DFT results

compound & space group & functional & remark & excess enthalpy over a mechanical mixture of P4mm Ir2CuZn and P4mm Ir2CuMg [meV/atom] \\
\hline
Ir6Cu3MgZn2 & Cmm2 & DFT (LDA) & doubtful: it includes the strain energy of another functional's geometry & -8.877 \\